First-principles data

Calculations on a native arsenic interstitial (As_i) in cubic gallium arsenide (lowest-energy configuration for each charge state) with HSE06 yield a relaxation volume (charge 0) of 26.4 Å³, a slope of the formation energy with tensile biaxial strain in the (001) plane (charge 0, minimum over orientations) of -147 meV/%, a slope of the formation energy with tensile biaxial strain in the (001) plane (charge 0, maximum over orientations) of -116 meV/%, a slope of the formation energy with tensile strain under uniaxial stress along [110] (charge 0, minimum over orientations) of -107 meV/% and a slope of the formation energy with tensile strain under uniaxial stress along [110] (charge 0, maximum over orientations) of -6 meV/%. With HISS, we obtain for interstitial F in non-crystalline Ga-Zn oxide of metal ratio Ga:Zn = 1:2 (site where it relaxes to a fluoride ion in the -1 charge state, d(F–Zn) = 1.98, 2.09, 2.13 Å, E_F = E_C, μ_F = ½E(F2)) (remark: a learned potential made the glass; not checked against measurements; one site in one model; includes a lasting rearrangement of the glass) a formation energy (charge -1) of -4.16 eV. Calculations on the reaction MoHCp2* → MoCp2* + H* on Mo(321) with rev-vdW-DF2 yield a Mo-H distance in the transition state (breaking bond) of 2.43 Å, a magnitude of the transition state's imaginary frequency (rigid slab) of 187 cm-1, a net Bader charge on the adsorbate in the transition state of -1.92 e and a zero-point correction to the forward barrier of -0.04 eV. With DD-RSH-CAM, we obtain for Zr on Ga's site in CuAu-ordered GaAlAs2 [P-4m2] (an ordered alloy) (remark: less sure for a partly filled d or f shell; this method missed its lab check) a transition level above valence band (+1/0) of 1.27 eV and a transition level below conduction band (+1/0) of 0.76 eV.